First-principles data

Task: estimate the ωB97M-V//r2SCAN+rVV10 result for the reaction O-[C3H9Si]* + MoCp2H2 → O-MoH(C5H5)2* + [C3H9Si]H (MoCp2H2 = bis(cyclopentadienyl)dihydridomolybdenum) at a full inhibitor layer of (dimethylamino)trimethylsilane (bound by SiMe3(NMe2) + H* → SiC3H9* + C2H7N; 2.8 per nm²), less one molecule per cell, on amorphous SiO2 with 4.1 OH/nm² (surface cell area 1.45 nm²) (remark: not checked against measurements; from a constrained structure, not a true saddle; one patch of a glass that a learned potential made; the slab has a lower form).
Answer: E_TS relative to the separated reactants 2.53 eV and activation barrier relative to the adsorbed state 3.32 eV